Computed values

Crystal & Space group & Case & Theory & Remark & Result \\
\hline
In3AlAs4 & P-43m & vanadium (V, which isn't a vacancy) on In's site, an ordered alloy & HSE06 hybrid DFT & this method missed its lab check & stable dopant charge state q (the only one) 0.00 e \\
the reaction Cu(P(CH3)3)(acac)* → Cu(P(CH3)3)* + acac* on Al-terminated θ-CuAl2(001) precovered with 21.9 Cu per nm² & - & 1.83 nm² cell, acac: acetylacetonate & optB88-vdW//rev-vdW-DF2 & the same calculation in rev-vdW-DF2 missed its lab check on clean surfaces' barriers; the surface itself rearranges; a bond is so stretched that an adsorbate may be little more than its pieces; the layer rearranges into a lower form than its reference; an adsorbed state may be short-lived; it may split as it lands; the saddle has no imaginary mode on a rigid slab; counts from the reactant's rearranged layer; the layer is metastable & reaction barrier measured from the adsorbed reactant 0.40 eV \\
near-interfacial O_i defect in an a-HfO2/a-In2O3 stack & - & distance to interface 2 = 0.3 Å, in a-HfO2, local coordination 1 Hf + 2 O at q = +2, 3 Hf at q = -2 & HSE06 hybrid DFT & one site in one model; shallow levels aren't counted; includes a wider rearrangement of the stack; its depth differs with its charge & stable charge state q at E_F = E_V (amorphous In2O3) 2 e; stable defect charge for the Fermi level at the bottom of the conduction band of amorphous In2O3 -2 e \\
carborundum & P6_3mc & C on the Si sublattice at the C-terminated core of the 90° basal-plane Shockley partial, 4H polytype, Burgers vector 1/3⟨1-100⟩, line along ⟨11-20⟩, glide plane (0001), core structure: glide set, with the single-period reconstruction, one defect per 12.3 Å of line & HSE06 on r²SCAN geometries & the same calculation in r2SCAN missed its lab check in Si & E_b to the dislocation (E_b > 0 attractive), E_F − E_VBM = 0.51 eV 1.12 eV; E_b to the dislocation (E_b > 0 attractive), E_F − E_VBM = 2.61 eV 1.02 eV \\
As on Ga's site near the interface of Al2O3 on cation-terminated In0.5Ga0.5As(001) & - & 0.6 Å into the In0.5Ga0.5As from interface 1, the upper cation-terminated (001) face of In0.5Ga0.5As against Al2O3, at a site bonded to 2 As + 2 O, Fermi level at the VBM of In0.5Ga0.5As, against grey As and α-Ga & r2SCAN meta-GGA & one site in one model; not checked against measurements & formation energy (q = +2) 1.64 eV; formation energy (q = -1) 3.23 eV \\
(0001) surface of β-Si3N4 bearing 6.0 Si-H and 6.0 NH per nm² & - & recoil ejection of SiH from the surface, 1.50 nm² cell, 0 K, initial velocity along the outward normal given to the whole SiH unit, which is anchored by 3 Si-N bonds and whose Si sits 1.16 Å below the top atom & r²SCAN molecular dynamics & not checked against measurements; may be off, as the trajectory didn't conserve energy well & estimated kinetic energy of outward center-of-mass motion of escaped SiH2(NH) for a recoil of 19.9 eV 0.12 eV \\
amorphous In-Zn oxide (In:Zn = 2:1) & - & interstitial H (charge -1; with two electrons trapped on metals) & r2SCAN meta-GGA & not checked against measurements; a learned potential made the glass; without the cell's charged background, about 0.2 eV higher per unit of positive charge; with the core hole its sign may differ; most sites may ionize in a larger cell; some sites aren't minima in HSE06; most sites include a lasting rearrangement of the glass; most sites are probably less stable than at charge +1 & O 1s core-level shift ΔE_B in the initial-state approximation, averaged over O within 4 Å of the defect excluding hydroxyl groups and referenced to those atoms without the defect (mean value for 33 sites) -0.02 eV; initial-state O 1s core-electron binding energy shift (ΔCEBE) from the same atoms in the defect-free host, averaged over non-hydroxyl O within 4 Å of the defect, minimum of 33 sites sampled -0.21 eV; initial-state O 1s BE shift (avg. over non-OH O within 4 Å of the defect vs. same atoms without it, max. of 33 sites) 0.23 eV \\
cubic Y2O3 & Ia-3 & Ni on Y's site, on the Y site with 6 O neighbours at a mean 2.28 Å, net spin 2 μB at charge -1 and 1 μB at charge -2, in a metastable form at charge -1 & HISS & the host also self-traps holes; such values missed their lab check & photon energy of vertical emission on hole capture at charge -2, if radiative 3.46 eV \\
amorphous In-Ga oxide (In:Ga = 3:1) & - & Ga atom (neighbours O at 1.78, 1.83 and 1.87 Å; nearest metal Ga at 3.00 Å; 1.4 Å from the defect) with the most spin in its sphere at an O vacancy with one H 3.9 Å away (charge 0; as H on metal; the missing O was bonded to 1 In and 2 Ga; the metals nearest to the vacant site are Ga at 1.4 Å, In at 2.2 Å, In at 2.5 Å, In at 2.6 Å and In at 3.6 Å) & LAK on r²SCAN geometries & not checked against measurements; a learned potential made the glass; the isotropic part lacks core polarization; this form is never the stable one in HSE06 & isotropic ⁶⁹Ga hyperfine interaction A_iso 1176 MHz; ⁶⁹Ga principal hyperfine coupling (smallest in magnitude) 1105 MHz; principal ⁶⁹Ga HFCC (middle in magnitude) 1108 MHz; largest-magnitude ⁶⁹Ga A-tensor principal component 1313 MHz \\
Ru diffusion in bulk Ir & - & - & r2SCAN meta-GGA & this method missed its lab check; not relaxed in its magnetic state & Q_d, including any defect formation 4.42 eV \\
clean wurtzite ZnO(10-10) surface & - & reaction SiH3* → SiH2* + H* (further dissociation; following SiH3(NiPr2) → SiH3* + NiPr2*; the grafted Si is bonded to one O of the surface), periodic surface cell, 1.34 nm² & r²SCAN+rVV10 & - & d_H-Zn (new bond, final state) 1.54 angstrom; d_Si-O (new bond, final state) 1.67 angstrom \\
amorphous InZnO_x (In/Zn = 5/1) & - & O atom (bonded to 4 In at 2.12 to 2.40 Å), quenched, defect-free, sample ID 7 & LAK on r²SCAN geometries & such values missed their lab check; a learned potential made the glass & ¹⁷O C_Q 2.48 MHz \\
W-doped Σ5 (001) twist grain boundary of fcc Rh & - & 1.38 solute atoms/nm² & RPBE & the same calculation in r2SCAN missed its lab check & minimum segregation energy over all sites, relative to the most stable bulk Rh site (negative if bound) -0.16 eV \\
uncovered (111) face of aluminum & - & surface Al atom (bonded to 9 Al, and to Co of the adsorbate; 0.2 Å above the adsorbate-free surface's top heavy atom; one of 3 alike) beside the adsorbed product of the step CoCp(CO)2 → Co(C5H5)(CO)* + CO*, surface concentration Γ = 0.91 nm⁻² & PBEsol ΔSCF on r²SCAN+rVV10 geometries & its lab check passed, but had no case like this; the product may have lower forms & Al 2p3/2 core-level binding energy relative to E_F (calibrated against one experimental peak) 72.84 eV; Al 2p3/2 binding energy shift relative to the substrate peak 0.20 eV \\
substitutional Ni on the Sc site at the Σ5 (310)[001] symmetric tilt grain boundary in L1₂-ordered Al3Sc & - & 1.06 nm² per solute atom & r2SCAN meta-GGA & not checked against measurements & solute-induced change in the work of separation per solute atom in the Rice-Wang model, solute staying where cleavage leaves it (negative = embrittling) 0.84 eV; solute-induced change in work of separation, without solute migration to a more stable surface site 0.13 J m-2; ΔE_seg,surf vs substitutional site in bulk Al3Sc, as-cleaved solute position, negative if bound -0.38 eV \\
pristine (001) facet of C54-type TiSi2 & - & surface Ti atom (bonded to 8 Si, and to N of the adsorbate; 0.2 Å above the adsorbate-free surface's top heavy atom; one of 2 alike) beside intact adsorbed Hf(NEtMe)4, surface concentration Γ = 0.64 nm⁻² & PBEsol ΔSCF on r²SCAN+rVV10 geometries & its lab check passed, but had no case like this; the thin slab distorts; the surface is metastable, as it has a lower form & Ti 2p3/2 binding energy shift relative to the substrate peak 0.77 eV \\
copper & Fm-3m & isolated 1.14 nm thick (110) slab, slab of 9 atomic layers, ordered N adlayer (5.5 atoms/nm²) on the top surface & PBEsol on rescaled r²SCAN geometries & not checked against measurements & [E(slab + n N) − E(slab) − (n/2) E(N2)]/n without ZPE 0.91 eV \\
pristine AlAs(110) & - & reaction P2(g) → P2* (adsorption of a growth species), slab area 1.36 nm² per cell & r²SCAN+rVV10 & - & change in the cell's outward dipole (with the molecule adsorbed, from the slab before adsorption) -0.08 e Å \\
the aqueous cleavage of the Si-H bond of Si-H at a corner of a ten-atom cage cut from silicon and capped with H, as on a (111) face (a cluster model of silicon) by HF2⁻ with NH4⁺ & - & 3 further explicit waters, etchant at 1 mol/L, its parts already together, direct path with no adduct & ωB97M-V/SMD//B3LYP-D4 & this method missed its lab check & Gibbs free energy of activation ΔG‡ at 25 °C for the greatest climb from the reactants or any previously reached minimum 125.2 kJ mol⁻¹; log₁₀(k_TST/s⁻¹) per bond (25 °C, [preassociated etchant] = 1 M) -9.1 \\
fluorinated monoclinic HfO2(-111) surface at a F coverage of 18.3 nm⁻² & - & reaction Hf(NH2)2* + F* + NH3(g) → Hf(NH2)3* + HF(g) at a top Hf atom (originally bonded to 6 F; already out on the surface, 6.3 Å from its lattice site), rebuilt surface geometry, in-plane cell area 1.31 nm² & rev-vdW-DF2//r²SCAN+rVV10 & not checked against measurements; the surface has many rebuilt forms, and lower ones may exist; the surface is metastable, as it has a lower form & ΔE of ligand uptake 0.65 eV \\
aqueous cleavage of the Ge-H bond of Ge(GeH3)3-H (a cluster model of germanium) by HF with H3O⁺ & - & reactants plus 3 explicit H2O, preformed etchant complex conc. 1 M, direct non-adduct route & r²SCAN-D4/SMD//B3LYP-D4 & this method missed its lab check & complexation free energy at 25 °C (reactant complex minus separated reactants) 25.8 kJ mol⁻¹; free energy change at 25 °C from the separate reactants to the transition state for Ge-F bond making, Ge-H bond breaking and 3 H transfers 124.2 kJ mol⁻¹; ΔG of the product complex vs. separated reactants (25 °C) 15.3 kJ mol⁻¹ \\
monoclinic (P21/c) ZrO2 with Se on 3.12% of the anion sites & - & stress-free, Zr32O62Se2 cell & DFT-LDA & not checked against measurements & computed band gap E_g (counting any defect levels) 2.39 eV \\
an N dangling bond (backed by two Si) near the interface of Si3N4 on the polar faces of Al0.25Ga0.75N & - & 2.4 Å into the amorphous Si3N4 from interface 2, the N face, (000-1), of Al0.25Ga0.75N against Si3N4, total charge 0, reaction: N-H + H′2 → N-H′ + HH′ & RPBE & one path at one site in one model; an end point may not be fully relaxed; more than one step, with one saddle converged; not checked against measurements & ΔE_TS relative to a lone neutral passivated DB and H2 gas 1.93 eV \\
transition state for the gas-phase ligand-exchange reaction IrCl(CO)3 + SiH(CH3)3 → IrH(CO)3 + SiCl(CH3)3 & - & step 1 of the 2-step singlet mechanism & ωB97X-D3(BJ) & - & Ir–Cl distance (bond broken in the reaction) 2.43 angstrom; bond order (Mayer) of the Ir–Cl bond broken on going from reactants to products 0.61; Si–H distance (bond broken in the reaction) 1.67 angstrom; bond order (Mayer) of the Si–H bond broken on going from reactants to products 0.62; distance between the Ir and H atoms that become bonded in the reaction 1.70 angstrom; Mayer bond order of the new Ir–H bond made by the reaction 0.35 \\